Task: estimate the r²SCAN+rVV10 result for C$_{18}$H$_{16}$BrN (P-1).
Answer: m$_{e}$* (DOS) 2.4 mₑ, N$_{C}$ (300 K) 9.4e+19 cm⁻³, CB1–CB2 separation 0.08 eV, hole effective mass m$_{p}$* 47 mₑ, valence band DOS mass 15 mₑ and hole effective density of states (Nv) at 300 K 1.4e+21 cm⁻³

Task: estimate the r2SCAN result for LaNiCu$_{2}$ (R3m).
Answer: reflectance (λ = 450 nm) 53 %, reflectance (λ = 550 nm) 57 %, reflectance (λ = 633 nm) 59 % and reflectance (λ = 650 nm) 60 %

Q: What does r2SCAN give for La$_{2}$Pd$_{4}$Ga$_{5}$ (Fmmm)?
A: The average La Bader charge is 1.55 e, the average Pd Bader charge is -0.82 e and the average Ga Bader charge is 0.04 e.

Q: What does HSE06 give for C$_{9}$H$_{10}$NO$_{12}$Tb (P-1) (remark: 4f levels left out)?
A: The theoretical band gap E$_{g}$ is 4.6 eV.

Q: What does r2SCAN give for Os-189 Mossbauer data on Ca$_{2}$OsO$_{6}$ (P4$_{2}$/mnm)?
A: The Os Mössbauer isomer shift with respect to the ¹⁸⁹Ir source is -2.78 mm/s.

Q: What does r2SCAN give for BaSrGa2 (Amm2)?
A: The average Ba Bader charge is 1.09 e, the average Sr Bader charge is 1.28 e and the average Ga Bader charge is -1.19 e.

Q: What does r2SCAN give for Ni$_{6}$GeSb (P4/mmm)?
A: The d$_{NN}$(Ni–Ge) is 2.49 Å, the d$_{NN}$(Ni–Ni) is 2.49 Å and the d$_{NN}$(Ni–Sb) is 2.56 Å.

Task: estimate the r2SCAN result for ZrVIr (Amm2).
Answer: ρλ along the worst axis 31.4 ×10⁻¹⁶ Ω m²

Q: What does r²SCAN + spin-orbit coupling give for (PCl$_{4}$)(ICl$_{2}$) (P-42$_{1}$m)?
A: The SOC-corrected r2SCAN band gap is 2.21 eV.

Q: What does r²SCAN+rVV10 give for C$_{12}$H$_{14}$N$_{2}$O$_{4}$S (Pc)?
A: The m$_{h}$* along b is 1.7 mₑ and the hole mass 5° off the c-axis is 34 mₑ.

Task: estimate the r²SCAN+rVV10 result for La$_{3}$YSb$_{2}$ (Ibam).
Answer: density of states at the Fermi level with spin-orbit coupling 0.59 per eV per atom

Task: estimate the r²SCAN+rVV10 result for InAsTe$_{3}$ (P2$_{1}$/m).
Answer: 5s-projected local density of states at the Fermi level per eV per indium atom 0.001, 5p-projected local density of states at the Fermi level per eV per indium atom 0.001, 4s-projected local density of states at the Fermi level per eV per arsenic atom 0.008, 4p-projected local density of states at the Fermi level per eV per arsenic atom 0.005, 5s-projected local density of states at the Fermi level per eV per tellurium atom 0.00 and 5p-projected local density of states at the Fermi level per eV per tellurium atom 0.034

Task: estimate the r2SCAN result for LaRh$_{2}$Al$_{9}$ (P6/mmm).
Answer: ρλ along the worst axis 44.0 ×10⁻¹⁶ Ω m²

Task: estimate the r²SCAN+rVV10 result for Ca5TeSe4 (I4/m).
Answer: energy above the convex hull 20 meV/atom, E$_{coh}$ per atom 4.67 eV per atom, mass per unit volume 3.96 g/cm3 and formation energy E$_{f}$ calculated with spin–orbit coupling (SOC) -2.231 eV per atom

Task: estimate the r²SCAN+rVV10 result for C$_{15}$H$_{12}$Br$_{2}$O (Cc).
Answer: average C Bader charge 0.04 e, average H Bader charge 0.08 e, average O Bader charge -1.20 e and average Br Bader charge -0.15 e

Q: What does r2SCAN give for CrFe3 (Pm-3n)?
A: The ΔE$_{f}$ is 0.1 eV per atom.

Task: estimate the r2SCAN result for La$_{2}$Mg$_{15}$Ag$_{2}$ (R-3m).
Answer: reflection dip wavelength λ$_{dip}$ 490 nm and reflectance at the dip 62 %

Task: estimate the r²SCAN+rVV10 shifted to the HSE06 gap result for Rb5UTe5 (C2/m).
Answer: refractive index at 589 nm nearly normal to the ac plane 2.01, principal index of refraction at λ = 589 nm with vibration direction 14° from c 2.34 and refractive index at 589 nm in a direction 31° from the a axis 2.49

Task: estimate the r2SCAN result for Ba$_{2}$NiCuN (P4/mmm).
Answer: barium 5p occupation number per atom 6.0, centroid of the occupied Ba 5p PDOS (E$_{F}$ = 0) -13.92 eV, nickel 3d occupation number per atom 8.6, centroid of the occupied Ni 3d PDOS (E$_{F}$ = 0) -2.33 eV, copper 3d occupation number per atom 9.9 and centroid of the occupied Cu 3d PDOS (E$_{F}$ = 0) -2.91 eV

Q: What does r2SCAN give for Ni$_{2}$Ru (C2/m)?
A: The elastic stiffness C46 is 13.1 GPa.

Q: What does HSE06 give for Cs$_{3}$PaPu$_{2}$Te$_{6}$ (C2/m)?
A: The theoretical band gap E$_{g}$ is 0.4 eV.

Task: estimate the r2SCAN result for MgZnGa (P-6m2).
Answer: electric field gradient V$_{zz}$ at Mg 0.18 ×10²¹ V/m², asymmetry parameter of the electric field gradient at Mg 0.00, magnitude of the Mg quadrupole coupling constant 0.867 MHz, highest NQR transition frequency for Mg 0.260 MHz, electric field gradient V$_{zz}$ at Zn 6.77 ×10²¹ V/m² and asymmetry parameter of the electric field gradient at Zn 0.00

Q: What does r2SCAN give for MgTa$_{3}$Ru$_{4}$ (Pmmm)?
A: The volume is 15 Å³ per atom.

Q: What does r2SCAN give for Ni$_{5}$Si (Cmmm)?
A: The d ln μ/d ln V of the magnetic moment μ is 2.31 and the B is 227 GPa.

Q: What does r²SCAN+rVV10 give for Tl$_{2}$Cd$_{3}$Cl$_{8}$ (C2/m)?
A: The hole effective mass at 8 degrees from the crystallographic a direction is 1.1 mₑ, the m$_{h}$* along b is 2.1 mₑ and the m* of holes at 8° from the normal to (001) is 4.2 mₑ.

Task: estimate the r²SCAN+rVV10 result for C$_{6}$H$_{8}$MnN$_{8}$O$_{4}$ (Pnnm).
Answer: electron band mass 28.00 mₑ

Task: estimate the r2SCAN result for Mg$_{5}$CuGa$_{2}$ (P6$_{3}$/mmc).
Answer: K$_{0}$ 56 GPa

Q: What does r2SCAN give for TiFeRh$_{6}$ (P4/mmm)?
A: The volume is 14 Å³ per atom.

Task: estimate the r2SCAN result for Zr$_{2}$NbGa (P4/mmm).
Answer: electric field gradient V$_{zz}$ at Zr 2.85 ×10²¹ V/m², asymmetry parameter of the electric field gradient at Zr 0.29, magnitude of the Zr quadrupole coupling constant 12.1 MHz, highest NQR transition frequency for Zr 3.58 MHz, electric field gradient V$_{zz}$ at Nb -2.71 ×10²¹ V/m² and asymmetry parameter of the electric field gradient at Nb 0.08

Q: What does r2SCAN give for Mn$_{2}$CrSi (Fm-3m)?
A: The mean Bader basin volume V$_{Bader}$ of Mn is 12.3 Å3, the mean Bader basin volume V$_{Bader}$ of Cr is 12.2 Å3 and the mean Bader basin volume V$_{Bader}$ of Si is 17.4 Å3.

Task: estimate the r2SCAN result for RhGa$_{5}$ (I4/mcm).
Answer: volume 17 Å³ per atom

Q: What does r2SCAN give for CaGaSn$_{2}$ (I4/mmm)?
A: The tin 5p occupation number per atom is 2.8 and the centroid of the occupied Sn 5p PDOS (E$_{F}$ = 0) is -2.76 eV.